Formula & Case & Theory & Remark & 200 °C forward rate constant, log10(k/s⁻¹) & 300 °C forward rate constant, log10(k/s⁻¹) & 400 °C forward rate constant, log10(k/s⁻¹) \\
\hline
Ru(tmm)(CO)3(ads) → Ru(CO)3(ads) + tmm(ads) on O-precovered (8.9 per nm²) Ru(10-15) & 1.69 nm² cell, tmm: trimethylenemethane & harmonic transition-state theory on optB88-vdW//rev-vdW-DF2 & the same calculation in rev-vdW-DF2 missed its lab check on clean surfaces' barriers; the layer rearranges into a higher form than its reference, and a lower one may exist; an adsorbed state may be short-lived; the layer has a lower arrangement that the search missed; the search may have missed a lower arrangement of the layer; may be too fast, as any rise to the separated fragments isn't counted & 3.2 & 5.1 & 6.5 \\